Calculated properties

crystal  system  method  remark  quadrupole coupling eQVzz/h of ⁶⁷Zn [MHz]  net spin on the atom (in its Voronoi cell) [electrons]
zinc monoxide (ZnO)  O vacancy defect neighboring Na on the Zn site (Vac_O–Na_Zn), charge 0, spin 1/2, about Cs symmetry, nucleus: Zn with 3 O at 1.93 to 1.94 Å, with the most spin, mean of 2 alike  PBEsol on HSE06 geometries  this charge is never the stable one  41.7  0.153